When the (100) surface of TiCo4Be3 (space group P4/mmm) (no spin) is calculated with DFT (r2SCAN), the surface energy γ is 2.92 J/m^2. When a (0 2 1)-oriented Co15AgB16 surface (space group Cm, monoclinic) (spin-paired calculation) is calculated with DFT (r2SCAN), the surface energy γ is 2.03 J/m^2. When a (10-10)-oriented La5Si3 surface (space group P63/mcm, hexagonal) is calculated with DFT (LDA), the surface energy γ is 0.98 J/m^2. We ran DFT-PBEsol on a (0001)-oriented Sc5Ge3 surface (space group P63/mcm, hexagonal) (alternative slab cut) and found that its surface energy γ is 1.48 J/m^2. When a (30-31)-oriented LaTaSi3 surface (space group P63/mmc, hexagonal) is calculated with DFT (r2SCAN), the surface energy γ is 1.56 J/m^2. When the (010) surface of Tl3AgTe2 (space group P21/c) is calculated with r²SCAN+rVV10, the surface energy γ is 0.33 J/m^2. When a (2 1 0)-oriented SrPdCu surface (space group Pnma, orthorhombic) is calculated with DFT (r2SCAN) (remark: perhaps lowered by a distortion), the surface energy γ is 0.78 J/m^2. We ran DFT (r2SCAN) on a (1 1 6)-oriented ScMn2Al5 surface (space group I4/mmm, tetragonal) and found that its surface energy γ is 1.60 J/m^2. When a (3 2 1)-oriented Hf2Si surface (space group I4/mcm, tetragonal) is calculated with DFT (LDA), the surface energy γ is 2.62 J/m^2. We ran DFT (r2SCAN) on a (2 1 3)-oriented LaPd2B2C surface (space group I4/mmm, tetragonal) and found that its surface energy γ is 1.43 J/m^2. When a (10-17)-oriented ordered Hf0.5Zr0.5N surface (space group R-3m, rhombohedral) is calculated with r²SCAN+rVV10, the surface energy γ is 2.44 J/m^2. When the (20-25) surface of Nb7Rh6 (space group R-3m) is calculated with DFT (r2SCAN), the surface energy γ is 2.55 J/m^2.